DFT results

Crystal	Symmetry	Method	Remark	Net magnetic moment [μB/atom]
monoclinic Rh2WO7	P2_1/c	r²SCAN+rVV10	-	0.00
monoclinic Zr5C3	P2_1/m	DFT-r2SCAN	-	0.00
monoclinic Bi2CoSnO6	P2_1/c	r²SCAN+U+rVV10	-	0.00
Na6Cd2O2(O2)3	P-6m2	r²SCAN+rVV10	-	0.00
Nb5Co4Ge	C2/m	DFT-r2SCAN	the magnetic order is undecided	0.00
tetragonal SrSc2O2	I4/mmm	DFT-r2SCAN	-	0.04
orthorhombic Cr2RuSb6	Pbca	r²SCAN+rVV10	-	0.69
trigonal elemental sulfur	P3_221	r²SCAN+D4	-	0.00
orthorhombic Mg3SbP	Pba2	r²SCAN+rVV10	-	0.00
orthorhombic RhSi3	Cmce	DFT-r2SCAN	-	0.00
monoclinic Mn3FeGe3	C2/m	DFT-r2SCAN	-	1.70
tetragonal diyttrium trisulfide	P-4m2	r²SCAN+rVV10	-	0.00